r2SCAN meta-GGA predicts that substitutional rhodium on the platinum site (Rh_Pt) in hexagonal Pt3In2 (P6_3/mmc, hexagonal) (sublattice concentration 1/24) (remark: doubtful) has a substitution energy E_sub of 0.49 eV.

r2SCAN meta-GGA predicts that a neutral boron interstitial defect (B_i) in orthorhombic CrPt2 (Fmmm, orthorhombic) (36-atom cell, Cr-rich growth conditions) has a formation enthalpy of 0.70 eV.

r2SCAN+rVV10 predicts that orthorhombic CrSeI (Pmmn, orthorhombic) has a net magnetization of 1.00 μB/atom.

r2SCAN-L predicts that substitutional aluminum on the zinc site (Al_Zn) in tetragonal Pd9CuZn2 (P4/mmm, tetragonal) (sublattice concentration 1/8) (remark: doubtful: it includes the strain energy of another functional's geometry) has a substitution energy E_sub of -1.03 eV.

HSE06 hybrid DFT predicts that a (11-20)-oriented trigonal BaGaGeH surface (P3m1, trigonal) (10.8-Å-thick slab) has an E_vac − E_VBM of 3.79 eV.

r2SCAN meta-GGA predicts that Sn substituting for As in Ca2AsI (P3m1) (11.1% Sn) has a lattice parameter a of 4.506 angstrom, a cell parameter along the c axis of 8.022 angstrom, an average bond length at the dopant site (6 nearest neighbors) of 3.116 angstrom and a relative change in volume per atom of 2.091 %.

vdW-DF-cx predicts that orthorhombic Pt3Ag7 (Pmm2, orthorhombic) (remark: doubtful: it includes the strain energy of another functional's geometry) has a heat of formation of 0.02 eV/atom.

OFR2 gives half-Heusler TiPtGe a calculated maximum gap around the Fermi energy of 1.043 eV and a calculated HOMO-LUMO energy gap ΔEHL of 1.043 eV.